O vacancy near the interface of SiO2 on Si3N4 (model 2), site in the amorphous SiO2 film, 5.4 Å off interface 1, CN = 2 (Si) by r2SCAN meta-GGA (remark: one site in one model; one charge is only metastable; the carrier is trapped on other atoms nearby; its rebonding leaves an atom further out short of a bond; the same calculation in HSE06 missed its lab check) → Fermi level above the amorphous Si3N4 VBM at which charge states +1 and 0 have equal formation energy -0.74 eV